First-principles data

gaseous Ni(hfac)2(thf)2, from the crystal with space group P42/mnm, 2 formula units per primitive cell by rev-vdW-DF2 → total dipole moment μ$_{tot}$ 0.71 D, mean Ni-O bond length 2.032 Å
hafnon (hafnium silicate), titanium replacing hafnium (Ti$_{\mathrm{Hf}}$), charge 0, atom: Si with 4 O at 1.63 to 1.64 Å, 3.6 Å from the defect by r2SCAN ΔSCF (remark: such values missed their lab check; the frozen core may make Si's shifts 10 to 20% too large) → change in silicon 2p binding energy from its perfect-crystal value 0.01 eV, initial-state contribution to the Si 2p core-level shift relative to the perfect crystal 0.06 eV, ΔE$_{B}$(Si 2p) due to final-state effects (vs. the pristine host) -0.05 eV
α-quartz silica (P3$_{2}$21, no. 154), arsenic-vacancy pair (As$_{\mathrm{Si}}$–Va$_{\mathrm{O}}$), N↑ − N↓ equivalent to 1 μB at q = 0 and 0 μB at q = -1 by HSE06 → (0/-1) defect level above the top of the valence band 5.38 eV, (0/-1) defect level below the bottom of the conduction band 2.45 eV
amorphous Al$_{2}$O$_{3}$ surface with OH at an areal density of 7.2 nm⁻², surface O atom (bonded to H and Al, and to In of the adsorbate; 0.1 Å below the adsorbate-free surface's top heavy atom) beside reacted InMe3 (split into C2H6In (on O) and CH3 (on Al)), areal coverage of 0.90 per square nanometer by r2SCAN ΔSCF on r2SCAN+rVV10 geometries (remark: its lab check passed, but had no case like this; one small patch, and a learned potential made the glass; the surface is metastable, as it has a lower form; other products may be lower) → E$_{B}$(O 1s) (adsorbate-free surface E$_{vac}$ = 0, calibrated to one experimental line) 537.44 eV, O 1s chemical shift referenced to the substrate's own O 1s line 1.41 eV, initial-state contribution to the substrate-referenced oxygen 1s binding-energy shift 0.69 eV, final-state (screening) contribution to the O 1s binding energy shift from the substrate line 0.72 eV
wurtzite Al0.75Sc0.25N with La on 16.7% of the cation sites, (0001) film at -2% biaxial strain, one quasi-random Al28Sc12La8N48 cell, uniform polarization reversal through the layered hexagonal structure by PBEsol (remark: not checked against measurements) → barrier height for polarization switching 363.7 meV per formula unit, energy of the switched state referenced to the as-built state, dopants staying on the same sites -6.3 meV per formula unit, spontaneous polarization P$_{s}$ (half the switched charge along c) 113.7 μC/cm2
addition reaction Ir(acac)(g) + NH$_{3}$(g) → IrH(acac)(NH$_{2}$)(g), acac: acetylacetonate by ωB97X-D3(BJ) → entropy of the singlet transition state relative to the separated reactants at 298 K and 1 bar -140.8 J/(mol K), change in zero-point energy on going from the free reactants to the singlet transition state -4.3 kJ mol⁻¹
gas-phase ion-pair formation e⁻ + Ru(EtCp)Et → RuEt⁺ (rearranged) + EtCp⁻ + e⁻ by ωB97M-V//ωB97X-D3(BJ) (remark: not checked against measurements) → thermodynamic threshold energy at 0 K 9.12 eV
gas-phase reaction Cu(Me-amd) → Cu + Me-amd, Me-amd: N,N'-dimethylacetamidinate by a collision-limit estimate on ωB97M(2)//PBE0-D3(BJ) with Lindemann falloff (remark: not checked against measurements) → log10 of an upper bound on the rate constant in s⁻¹ at 300 °C, in 100 Pa of N$_{2}$ -8.5